Computed values

Crystal	Space group	Functional	net magnetic moment μ [μB/atom]
LaYSn6	Fm-3m	r2SCAN meta-GGA	0.00
RbLiO	P4/nmm	r²SCAN+rVV10	0.00
Ga2Al4Sb3As3	P-4m2	r²SCAN+rVV10	0.00
intermetallic Mo₄CoIr₃	No. 25	r2SCAN meta-GGA	0.00